{"formula": "amorphous InGaZnO₄", "case": "O atom (bonded to 2 Ga and 2 Zn; 3.41 Å from the defect) at an O vacancy holding two H (charge 0; as two H on metals; the missing O was bonded to 2 Ga and 1 Zn; nearest metals Ga at 1.9 Å, Zn at 2.1 Å, Ga at 2.5 Å, Ga at 3.1 Å and Zn at 3.4 Å)", "xc": "HSE06 on r2SCAN geometries", "remark": "such values missed their lab check; a learned potential made the glass", "¹⁷O C_Q [MHz]": 3.27}